| formula | symmetry | case | method | remark | bulk modulus [GPa] |
|---|---|---|---|---|---|
| Zr4Se3S | C2 | - | r2SCAN | - | 131 |
| tetragonal CaCoAgSi₂ | I4̄m2 | with the lattice vectors of CaCoCuSi₂ | HSE06 | - | 145 |
| TaCu3Al2 | P63/mmc | - | PBEsol | - | 158 |
| trigonal Cd₄HgZnSe₆ | P3m1 | - | r2SCAN | - | 53 |
| rhombohedral Sc₄PtPd₂Zn | R3̄m | - | PBEsol | - | 118 |
| ZrIrPb | P-62m | - | PET-MAD-S 1.6 (machine-learned potential) | - | 149 |
| Ca2LuPd7P3 | I-4m2 | - | PBEsol | - | 132 |
| Y2Ni4AlSi3 | P-4m2 | - | PET-OMat-S (machine-learned potential) | - | 131 |
| tetragonal TiFeGa | I4mm | - | PBEsol | - | 161 |
| Sc5Sb4S | I4/mmm | - | PET-OMat-S (machine-learned potential) | - | 67 |
| ZrAuGa | P63/mmc | - | PBEsol | - | 140 |
| monoclinic Li₂USe₃ | C2/m | - | PBEsol | - | 38 |
| orthorhombic ordered In₀.₇₅Al₀.₂₅P₀.₇₅As₀.₂₅ | Pmm2 | with the lattice vectors of Ga₃AlP₃As | r2SCAN | - | 143 |
| TiTaNiGa5 | P4/mmm | on the lattice of TiTaNiAl5 | PBEsol | - | 128 |
| rhombohedral Nb₃Ru₄Al | R3̄m | - | r2SCAN | - | 247 |
| rhombohedral MnAl₂PbO₆ | R3 | - | PBEsol | not the ground state | 177 |
| Pd3Cd | Pm-3m | - | r2SCAN | - | 154 |
| rhombohedral Cr₅Al₂CN₂ | R3̄m | - | MACE-MPA-0 (machine-learned potential) | not the ground state | 165 |
| Ca2AgBiSe4 | P2/m | - | PET-MAD-S 1.6 (machine-learned potential) | - | 55 |
| orthorhombic Ca₂MgAu₂ | Immm | - | r2SCAN | - | 54 |
| rhombohedral Na₂Li₂CaBi₂ | R3̄m | - | PBEsol | - | 26 |
| tetragonal SrNbPS₂ | P4/mmm | - | SevenNet-l3i5 (machine-learned potential) | - | 84 |
| V2Cu | Fmmm | - | SG4 | - | 183 |
| orthorhombic RuCuCo | Pmm2 | - | PET-OMat-S (machine-learned potential) | - | 185 |
| Pb4Sn2S3Se3 | Cm | - | PET-OMAD-S (machine-learned potential) | - | 46 |
| tetragonal CSe₂ | P4₂/mnm | - | optB88-vdW | - | 7 |
| monoclinic NbMn₂Te₆ | C2/m | - | r2SCAN+rVV10 | doubtful: it relaxed to a cell whose proportions differ from the given one's by over 8% | 33 |
| NaScTe2 | R-3m | - | PBEsol | - | 35 |
| tetragonal HfCuSi₂ | P4/nmm | - | r2SCAN | - | 143 |
| tetragonal Fe₅Ga₂Ge | I4/mmm | - | MACE-MPA-0 (machine-learned potential) | - | 146 |
| tetragonal MnRu₃Al₂ | P4/mmm | - | SevenNet-l3i5 (machine-learned potential) | not the ground state | 218 |
| orthorhombic ordered Mg₀.₂₅Cd₀.₇₅S₀.₅Se₀.₅ | Fmm2 | - | PET-OMAD-S (machine-learned potential) | - | 54 |